Simulation summary

Within PBEsol at r2SCAN's lattice, C on O's site next to Si on Hf's site in HfO2 (space group Pca21) (charge +1, at a 4-fold site of O, C1 symmetry, local vibrational mode: the 2nd highest of 4, mainly a stretch of O-Si) (remark: its lab check passed, but had no case like this) is found to have a harmonic wavenumber of 848 cm-1.

Within r2SCAN, Ti at the Ir(111)/3C-SiC(111) coincidence interface with Si-terminated SiC (area per solute 0.77 nm², supercell with 4:3 surface cells, rotation angle 30°, in-plane strains in SiC of 1.9% and 1.9%) (remark: not checked against measurements; an idealized interface, with no sites tried inside the SiC; the conductor would break within itself first) is found to have a free-surface segregation energy from a substitutional site in bulk Ir (negative if bound) (solute on the Ir fracture surface) of -0.52 eV.